Calculated properties

| compound | space group | method | result |
|---|---|---|---|
| orthorhombic Ni5SnSi4 | Cmc21 | PBEsol | magnetic moment 0.0 μB/atom |
| AgMn(SeO3)2 | P-1 | r2SCAN | largest atomic moment 3.30 μB; magnetisation 0.00 T; lead of parallel spins over the best other order -10 meV per magnetic atom |